1. Au1 Bi2 Ca4 [R3̄m]: r²SCAN+rVV10 interband ε2 (3 eV) 12, interband ε2 (5 eV) 4.6
2. CsReOF6 [P21/c]: r2SCAN mean Bader basin volume (Cs) 36.1 Å³, mean Bader basin volume (Re) 8.0 Å³, mean Bader basin volume (O) 16.4 Å³, mean Bader basin volume (F) 15.0 Å³
3. Ti6In2P [P-62m]: r2SCAN states at the Fermi level 0.60 per eV per atom
4. Ce1 Po2 Rb1 [P6₃/mmc]: r²SCAN+rVV10 mean electron mass 20.00 electron masses
5. LaPuN2I [P21/m]: r2SCAN energy above hull 0.0 meV/atom, cohesive energy 5.28 eV/atom, density 7.31 g/cm³, formation energy with spin-orbit coupling -1.694 eV/atom
6. In4 Mg7 [P6̄m2]: r2SCAN interband ε2 (0.5 eV) 57, interband ε2 (0.75 eV) 37, interband ε2 (1 eV) 29, interband ε2 (1.25 eV) 27, interband ε2 (1.5 eV) 44, interband ε2 (2 eV) 42
7. Am2 Mn1 O7 Sb1 [Imma]: r²SCAN+U quadrupole coupling size (Sb) 185 MHz, highest NQR line (Sb) 54.0 MHz
8. Mg2HfVO6 [P1]: r²SCAN+U bulk over shear modulus 1.91, longitudinal sound speed 7.23 km/s, transverse sound speed 4.01 km/s, mean sound speed 4.47 km/s, Debye temperature 605 K, minimum lattice thermal conductivity 1.8 W/(m K)
9. Hf1 Mo1 O4 [C2/m]: r²SCAN+U shifted to the HSE06 gap refractive index at long wavelengths 2.32, electronic permittivity 5.38, refractive index at 589 nm 2.38, birefringence at long wavelengths 0.351, birefringence at 589 nm 0.295, onset of direct absorption at 1 per μm 1.78 eV
10. Cu1 Sn4 [P4/mmm]: r2SCAN interband ε2 (3 eV) 4.2, interband ε2 (5 eV) 5.2
11. Al2 Ca2 Ge3 [C2/m]: r2SCAN bulk modulus 56 GPa
12. Ga1 Mg2 Sr2 [C2/c]: r2SCAN plasma frequency 2.53 eV, rms Fermi velocity 3.60 ×10⁵ m/s, resistivity times mean free path 30.0 ×10⁻¹⁶ Ω m², lowest plasma frequency 1.92 eV, highest plasma frequency 2.83 eV, resistivity times mean free path along best axis 23.8 ×10⁻¹⁶ Ω m²
13. Ba2 Cl6 Mn1 [P2₁/c]: r²SCAN+U+rVV10 mean Bader basin volume (Ba) 25.8 Å³, mean Bader basin volume (Mn) 11.1 Å³, mean Bader basin volume (Cl) 30.9 Å³
14. La2 Ru2 Zn15 [R3̄m]: r2SCAN volume 16.1 Å³ per atom
15. In1 Nb1 Ti2 [Cmcm]: r2SCAN wavelength (dip in reflectance) 460 nm, reflectance (dip in reflectance) 50 %
16. costibite (cobalt sulfoantimonide): r2SCAN bulk modulus 119 GPa
17. Ga1 Ti5 Zn2 [I4/mmm]: r2SCAN quadrupole coupling size (Ga) 4.61 MHz, highest NQR line (Ga) 2.30 MHz
18. Ba2 Mn1 O6 Sn1 [Fm3̄m]: r²SCAN+U elastic constant (C11) 295 GPa, elastic constant (C12) 96.3 GPa, elastic constant (C44) 118 GPa
19. In2VF4 [I4/mmm]: r²SCAN+U electron mass (in the ab plane) 0.43 m_e, electron mass (along c) 0.56 m_e
20. orthorhombic BaCl2 [Pnma]: r²SCAN+rVV10 mean electron mass 0.70 electron masses
21. Bi2 In1 Mg1 O6 [R3]: r²SCAN shifted to the HSE06 gap calculated onset above band gap 0.28 eV, onset of direct absorption at 10 per μm 1.37 eV, direct absorption at 589 nm 0.026 per μm, efficiency of an ideal solar cell 0.5 μm thick by direct absorption 15.3 %
22. TiRhPdCu [Pmmm]: r2SCAN states at the Fermi level per eV per atom of its element (Ti 3d) 0.46, states at the Fermi level per eV per atom of its element (Rh 4d) 0.075, states at the Fermi level per eV per atom of its element (Pd 4d) 0.052, states at the Fermi level per eV per atom of its element (Cu 3d) 0.051
23. Ni3 Zr1 [R3̄m]: r2SCAN plasma frequency 2.36 eV, rms Fermi velocity 2.87 ×10⁵ m/s, resistivity times mean free path 36.4 ×10⁻¹⁶ Ω m², lowest plasma frequency 2.22 eV, highest plasma frequency 2.63 eV, resistivity times mean free path along best axis 24.3 ×10⁻¹⁶ Ω m²
24. As2 Ba1 O8 Si1 [C2/m]: r2SCAN nearest neighbours (As–O) 1.66 Å, nearest neighbours (Si–O) 1.74 Å, nearest neighbours (Ba–O) 2.75 Å